At the PBEsol level, a substitutional Al impurity at the Si site in PtSi (space group Pnma, no. 62) (remark: not checked against measurements; the crystal distorts easily, so it may depend on the cell) shows a ΔE_f relative to the most stable Al site (Pt-rich limit set by E_f = 0 for a native defect) of 0.00 eV, a ΔE_f relative to the most stable Al site (Si-rich limit set by E_f = 0 for a native defect) of 0.00 eV and an E_f − E_f,min for Al sites at mid-range chemical potentials of 0.00 eV.
According to r2SCAN+rVV10//rev-vdW-DF2, WO2Br2 on W(110) (remark: the same calculation in rev-vdW-DF2 missed its lab check; a bond is so stretched that an adsorbate may be little more than its pieces) has a binding energy to the surface (negative if bound) of -5.34 eV and a formation energy w.r.t. W(s) + HBr(g) + H2O(g) + H2(g) of -5.98 eV.